According to HSE06 ΔSCF on r²SCAN geometries, an O atom (neighbours Zn at 1.89 Å (which has 4 O), Zn at 1.90 Å (4 O), In at 2.19 Å (5 O); 3.12 Å from the defect) at an O vacancy (charge 0; the missing O was bonded to 2 In and 2 Zn; nearest metals Zn at 1.5 Å, Zn at 1.6 Å, In at 2.3 Å, In at 2.6 Å and Zn at 2.9 Å) in amorphous ternary oxide containing indium and zinc in a mole ratio of 1 to 2 (remark: not checked against measurements; a learned potential made the glass) has an E_B(O 1s) − ⟨E_B(O 1s, defect-free film)⟩ of -0.04 eV.
According to PBEsol ΔSCF on r²SCAN+rVV10 geometries, an O atom (bonded to C and Hf; one of 4 alike) of intact adsorbed Hf(OEt)4 on amorphous SiO2 with 4.1 Si-CH3 groups/nm² (coverage = 0.34/nm2) (remark: not checked against measurements; one small patch, and a learned potential made the glass) has a core-level O 1s binding-energy shift (relative to O bonded to C and Hf in gaseous Hf(OEt)4, a mean over 4 such atoms) of -0.91 eV.
According to LAK ΔSCF on r²SCAN geometries, an O atom (of a hydroxyl; neighbours Ga at 1.98 Å (which has 4 O), Zn at 2.25 Å (5 O), In at 2.29 Å (6 O); H at 0.975 Å; 0.97 Å from the defect) at interstitial H (charge +1; as a hydroxyl; nearest metals Ga at 2.4 Å, Zn at 2.6 Å, Zn at 2.7 Å, In at 2.7 Å and Ga at 3.0 Å) in non-crystalline In–Ga–Zn oxide with [In]:[Ga]:[Zn] = 2:1:3 (remark: a learned potential made the glass; without the cell's charged background, about 0.2 eV higher per unit of positive charge) has an E_B(O 1s) − ⟨E_B(O 1s, defect-free film)⟩ of 1.97 eV.
At the r²SCAN ΔSCF on HSE06 geometries level, an O atom (bonded to 2 Si at 1.62 to 1.65 Å with an angle of 118°; 4.5 Å from the defect's centre; 0.5 Å into the amorphous SiO2 from the interface) at an O vacancy (charge 0; 1.7 Å into the amorphous SiO2 from the interface) in a stack of SiO2 layer on the 4H-SiC(11-20) surface (remark: atoms' shifts narrowly missed their lab check; one small model of the interface) shows a core-level shift (CLS) of O 1s from its mean binding energy inside the pristine (defect-free) amorphous SiO2 of -0.74 eV.
According to HSE06 ΔSCF on r²SCAN geometries, an O atom (of a hydroxyl; neighbours Zn at 2.16 Å (which has 4 O), Zn at 2.19 Å (4 O), Zn at 2.19 Å (4 O); H at 0.974 Å; 0.97 Å from the defect) at interstitial H (charge -1; as a hydroxyl; nearest metals Zn at 2.3 Å, Zn at 2.5 Å, Zn at 2.8 Å, Zn at 3.0 Å and Zn at 3.4 Å) in amorphous ternary oxide containing gallium and zinc in a mole ratio of 1 to 5 (remark: a learned potential made the glass; metals trap two of the electrons, and in HSE06 such forms are almost never as stable as charge +1; includes a lasting rearrangement of the glass; without the cell's charged background, about 0.2 eV higher per unit of positive charge) has an E_B(O 1s) − ⟨E_B(O 1s, defect-free film)⟩ of 1.01 eV.
According to HSE06 ΔSCF on r²SCAN geometries, a defect pair of Ba substituting for Hf and Sr substituting for Hf (Ba_Hf–Sr_Hf) in monoclinic HfO2 (P21/c, #14) (charge -2, on the O site with 3 Hf at 2.04 to 2.14 Å, atom: O with 1 O at 1.48 Å, 1 Hf at 2.09 Å, 1 Ba at 2.62 Å and 1 Sr at 2.88 Å, part of the defect) (remark: such values missed their lab check) has an O 1s core-level binding energy shift relative to the average over O sites in the perfect crystal of 2.06 eV.
At the LAK ΔSCF on r²SCAN geometries level, an O atom (neighbours Ga at 1.93 Å (which has 6 O), Ga at 1.98 Å (5 O), In at 2.24 Å (6 O), In at 2.27 Å (6 O)) in amorphous ternary oxide containing indium and gallium in a mole ratio of 3 to 1 (quenched structure 8, no defects) (remark: not checked against measurements; a learned potential made the glass) shows an E_B(O 1s) − ⟨E_B(O 1s, defect-free film)⟩ of -0.21 eV.
According to HSE06 ΔSCF on r²SCAN+rVV10 geometries, an O atom (in C3H7AlO; bonded to C and Al) of the adsorbed product of the step O-H* + O-AlMe(OiPr)* → (O)2Al(OiPr)* + CH4 (earlier: AlMe2(OiPr) monomer binds at O-H and loses Me as CH4) on hydroxylated α-Al2O3(0001) (15.3 bridging OH/nm²) (coverage = 0.73/nm2) (remark: its lab check passed, but had no case like this; the product may have lower forms) has a ΔE_B(O 1s) relative to the substrate line of 0.58 eV.
At the HSE06 ΔSCF on r²SCAN geometries level, an O atom (neighbours Ga at 1.89 Å (which has 4 O), In at 2.19 Å (5 O), In at 2.20 Å (5 O), In at 2.51 Å (6 O)) in amorphous In-Ga-Zn oxide (In:Ga:Zn = 10:1:1) (defect-free, quenched sample 5) (remark: not checked against measurements; a learned potential made the glass) shows an E_B(O 1s) − ⟨E_B(O 1s, defect-free film)⟩ of 0.29 eV.
At the HSE06 ΔSCF on r²SCAN geometries level, an O atom (neighbours Ga at 1.83 Å (which has 4 O), Ga at 1.84 Å (4 O), Zn at 2.13 Å (4 O); 3.5 Å from the defect) at an O vacancy (charge +2; the missing O was bonded to 1 Ga and 2 Zn; nearest metals Ga at 1.9 Å, Zn at 2.6 Å, Zn at 3.0 Å, Ga at 3.0 Å and Zn at 3.6 Å) in amorphous ternary oxide containing gallium and zinc in a mole ratio of 1 to 2 (remark: not checked against measurements; a learned potential made the glass; without the cell's charged background, about 0.2 eV higher per unit of positive charge) shows an E_B(O 1s) − ⟨E_B(O 1s, defect-free film)⟩ of -0.35 eV.
At the PBEsol ΔSCF on r²SCAN+rVV10 geometries level, an O atom (bonded to H and C; donating an H bond to O) of intact adsorbed acetylacetone (enol) on bare (010)-oriented β-Ga2O3 surface (coverage = 0.73/nm2) (remark: not checked against measurements; the surface is metastable, as it has a lower form; at best metastable, as a reacted form is lower; a bond of the surface opens) shows a ΔBE of O 1s with respect to O bonded to H and C in isolated gas-phase acetylacetone of -1.32 eV.
According to PBEsol ΔSCF on r²SCAN geometries, a defect pair of Al substituting for La and an O vacancy (Al_La–V_O) in hexagonal La2O3 (charge 0, on the O site with 4 La at 2.37 to 2.45 Å, atom: O with 1 Al at 1.84 Å and 3 La at 2.49 to 2.57 Å, 1.8 Å from the defect) (remark: such values missed their lab check) has a ΔE_B(O 1s) relative to the same site in the perfect lattice of 0.12 eV and an O 1s core-level binding energy shift relative to the average over O sites in the perfect crystal of 0.25 eV.